Al-decorated Σ13 [001](320) symmetrical tilt boundary in fcc copper, substitutional at Cu site, 1.45 solute atoms/nm² by LAK + Landauer transport (remark: the same calculation in r2SCAN missed its lab check on pure metals' clean boundaries; may not be converged) → solute-induced increase in specific grain boundary resistance 0.002 fΩ m², area-normalized resistance 0.122 fΩ m², mean reflection coefficient for electrons 12.4 %, areal Landauer conductance 1.017 ×10¹⁵ S/m²
Ta-doped Σ9 (114)[1-10] symmetric tilt grain boundary in bcc Mo, substitutional at Mo site, 4.75 solute atoms/nm² by PBEsol + Landauer transport (remark: the same calculation in r2SCAN missed its lab check on pure metals' clean boundaries; may not be converged) → solute-induced increase in specific grain boundary resistance -0.045 fΩ m², area-normalized resistance 0.794 fΩ m², mean reflection coefficient for electrons 50.2 %, areal Landauer conductance 0.6318 ×10¹⁵ S/m²
interstitial O at the asymmetric 70° grain boundary (10 -6 -4 1)/(8 -6 -2 -9) in hcp Ru, site ranked 85 of 137 from the most stable by a learned potential, 0.99 solute atoms per nm² by PBEsol + Landauer transport (remark: the same calculation in r2SCAN missed its lab check on pure metals' clean boundaries) → solute-induced increase in specific grain boundary resistance 0.039 fΩ m², area-normalized resistance 0.802 fΩ m², 1 − T̄ for electrons incident from the (10 -6 -4 1) grain (T̄ = mean transmission probability) 52.9 %, 1 − T̄ for electrons incident from the (8 -6 -2 -9) grain (T̄ = mean transmission probability) 58.6 %, areal Landauer conductance 0.6953 ×10¹⁵ S/m²
interstitial O at the Σ27 35.4° asymmetric GB (1 -4 1)/(-11 -4 5) in fcc Rh, site ranked 1 of 146 by stability with a machine-learned interatomic potential (1 = most stable), 1.09 solute atoms/nm² by PBEsol + Landauer transport (remark: the same calculation in r2SCAN missed its lab check on pure metals' clean boundaries) → solute-induced increase in specific grain boundary resistance -0.009 fΩ m², area-normalized resistance 0.447 fΩ m², 1 − T̄ for electrons incident from the (1 -4 1) grain (T̄ = mean transmission probability) 51.3 %, 1 − T̄ for electrons incident from the (-11 -4 5) grain (T̄ = mean transmission probability) 50.9 %, areal Landauer conductance 1.143 ×10¹⁵ S/m²
aluminum incorporated on the ruthenium sublattice at the 35.4° asymmetric Σ27 boundary joining the (1 -4 1) and (-11 -4 5) faces of two CsCl-type RuAl grains, most stable configuration found, antisite areal density 1.77 nm⁻² by LAK + Landauer transport (remark: the same calculation in r2SCAN missed its lab check on pure metals' clean boundaries; includes any change in the boundary's own structure) → solute-induced increase in specific grain boundary resistance -0.086 fΩ m²